First-principles data

* MnSTe (space group No. 187): HSE06 (remark: not the ground state) magnetic moment per atom 1.00 μB per atom
* Ni₅Al (space group No. 59): r2SCAN magnetic moment per atom 0.33 μB per atom
* MnRuSi (space group No. 8): r2SCAN (remark: doubtful) magnetic moment per atom 0.00 μB per atom
* FeGaAl (space group No. 47): LDA magnetic moment per atom 0.00 μB per atom
* RuCo6Ag3 (space group P3m1): HSE06 magnetic moment per atom 1.34 μB per atom
* L12 Fe₃Ga, +0.75% strain applied along the [111] axis: PBEsol+SOC magnetic moment per atom 1.72 μB per atom
* TiCl₃, 2D sheet: PBEsol magnetic moment per atom 0.25 μB per atom
* InMnGaBr₆ (space group No. 149): MS2 magnetic moment per atom 0.56 μB per atom
* UFe₂P₂ (space group No. 129), (001) in-plane biaxial strain of +1%: PBEsol+SOC magnetic moment per atom 0.01 μB per atom
* Mn₂O₃ (space group No. 148), (0001) in-plane biaxial strain of -3%: PBEsol+SOC magnetic moment per atom 1.57 μB per atom
* GdCdAsO (space group P4/nmm), on the lattice of GdZnAsO: LC-ωPBE magnetic moment per atom 1.75 μB per atom
* FeRh4Zn2Sn (space group P4/mmm): PBEsol magnetic moment per atom 0.55 μB per atom
* Fe₄CoSi₂ (space group No. 166), keeping the Fe₄CoGe₂ lattice: PBEsol magnetic moment per atom 1.19 μB per atom
* Mg2MnCl6 (space group C2/m), spins alternating (001) planes: rMS-RPBEl magnetic moment per atom 0.00 μB per atom
* CuCo₅ (space group No. 65), (100) in-plane biaxial strain of +2.25%: HSE06 magnetic moment per atom 1.61 μB per atom
* WIr₂Co (space group No. 38): SCAN magnetic moment per atom 0.31 μB per atom